When Sn2SiGeO8 (Imm2) is calculated with MACE-MPA-0 (machine-learned potential), the formation energy is -2.0 eV/atom.

When SnHgS2 (R3m) (fixed PbHgS2 cell) is calculated with LDA, the calculated electronic band gap is 0.5 eV.

We ran SCAN on ZrPt2Se6 (P-3m1) and found that its DOS within ~0.2 eV of EF is 0.127 states/eV per atom.

When Li4AlGa3O8 (P1) is calculated with PET-OMAD-S+D3(BJ) (machine-learned potential), the mean atomic volume is 10 Å3/atom.

We ran PBE on MgCd2O3 (Cmc21) and found that its formation energy is -1.5 eV/atom.

We ran PBE+U on Eu4BC4 (Pbam) and found that its formation energy is 0.2 eV/atom.

We ran PBE+U on H2CdSiO4 (Pm) and found that its electron effective mass is 0.34 m_e.

We ran r2SCAN+SOC on bcc tantalum metal and found that its DOS within ~0.2 eV of EF is 1.273 states/eV per atom and its average Fermi velocity is 6.192 10⁵ m/s.